Within PET-OMat-S (machine-learned potential), TlInGeCl3I3 (#160) (remark: doubtful: the cell and its end members may not have kept one structure) is found to have a mixing energy relative to Tl2GeCl3I3 and In2GeCl3I3 in the R3m structure of -0.409 meV per atom.